Calculated properties

DFT (r2SCAN) run on three-coordinate Ge site (all three neighbors Si) close to the interface in SiO2-covered unstrained Si0.75Ge0.25(001), 0.5 Å into the Si0.75Ge0.25 from interface 2, total charge 0, reaction: Ge• + HCl → Ge-Cl + H (remark: one path at one site in one model; the released atom ends up bonded, not free; not checked against measurements) finished: IS energy referenced to the separated reactants, neutral dangling bond and gas-phase HCl = -0.02 eV, apparent reaction barrier measured from the isolated neutral dangling bond and gaseous HCl = 0.81 eV, final-state energy on the reaction path, measured from the unreacted neutral dangling bond and isolated HCl = 0.07 eV